DFT results

* YGe$_2$ (Fddd): PET-OMAD-S (machine-learned potential) frequency of the highest optical mode at Γ in the computed cell 233.6 cm-1
* LiLaNBr (R3m): MGGAC calculated energy gap 2.8 eV
* LiYS$_2$ (I4$_1$/amd): r2SCANh calculated energy gap 3.0 eV
* Rb2Li2CaZnSe4 (C222): GW (G0W0 from r2SCAN) calculated lowest direct bandgap 4.043 eV
* Hf$_2$Se$_4$IBr$_3$ (P1): rVV10 heat of formation -1.1 eV atom⁻¹
* PtPd (I4$_1$/amd): RPA@r2SCAN relative energy E$_{rel}$ vs. the CuPt-type polymorph 44.12 meV per atom
* Cd$_4$STe$_3$ (Amm2): GGA-PBEsol heat of formation -0.4 eV atom⁻¹
* In$_3$N$_2$P (P3m1): r²SCAN (remark: without LO-TO splitting) highest phonon wavenumber at q = 0 (without LO–TO splitting) 549 cm-1
* Zn$_3$SSe$_2$ (P31m): r²SCAN lattice parameter a 6.814 Å, lattice constant c 6.462 Å, crystal density 4.935 g/cm3, nearest-neighbor distance averaged over all atoms 2.384 Å
* MgCdZn$_2$Se$_2$S$_2$ (C2), biaxially strained by -0.75% in the (001) plane: r²SCAN strain energy E$_s$ 0.687 meV per atom, half-trace of the in-plane stress tensor (compression negative) -0.634 GPa
* Rb4BiAsSb4 (Fmm2): HSE average volume per atom 44 A^3/atom
* TiNb$_3$C$_3$ (R3m): MACE-MPA-0 (machine-learned potential) (remark: without LO-TO splitting) highest phonon wavenumber at q = 0 (without LO–TO splitting) 619 cm-1
* BaIrRhO$_6$ (P312), uniaxial strain ε = -0.5% along [0001]: MN15-L average DOS within approximately ±0.2 eV of the Fermi level 0.339 states/eV per atom
* TiIr$_5$ (Cmmm): PET-OMat-S (machine-learned potential) (remark: without LO-TO splitting) highest phonon wavenumber at q = 0 (without LO–TO splitting) 241 cm-1
* Ge$_7$C$_9$ (P3m1): GGA-PBEsol bulk modulus K 183 GPa
* CaC$_4$S$_4$ (I4$_1$/amd): r2SCAN+D3(BJ) static relative permittivity 8